1. hydroxylated α-Al2O3(0001), with 15.3 bridging OH per nm², band of the O-H stretch of weakly hydrogen-bonded OH bonded to two Al and Mo (one mode per cell) at the reacting site before the step O-H* + (O)2MoF4* → (O)3MoF3* + HF (earlier: MoF6 binds at O-H and loses F as HF, then the grafted group loses F as HF to another O-H), 1.4 nm² cell: r2SCAN+rVV10 (remark: such values missed their lab check in r2SCAN+rVV10) harmonic frequency 3769 cm⁻¹, ω_harm (D in place of H) 2745 cm⁻¹
2. Bi on Ru's site in amorphous Ru50Zr50, mean over sites: PBEsol on r2SCAN geometries (remark: not checked against measurements; a learned potential made the glass) substitutional energy with respect to bulk bismuth and bulk ruthenium 0.50 eV